- (001) OsLa2 surface in Pnma: r2SCAN meta-GGA (remark: on (001), C next to La, H to La and Os) dissociative adsorption barrier of gas-phase CH4 (r2SCAN) 0.66 eV, dissociation barrier of adsorbed CH4 (r2SCAN) 0.78 eV, CH4 dissociation TS energy (r2SCAN) 0.66 eV, r²SCAN co-adsorption energy of adjacent CH4 fragments -0.60 eV
- Ir2ZnB2 in I4/mmm, (103) surface: r2SCAN meta-GGA (remark: on (103), next to Ir) dissociative adsorption barrier of gas-phase CH4 (r2SCAN) 0.81 eV, CH4 dissociation TS energy (r2SCAN) 0.81 eV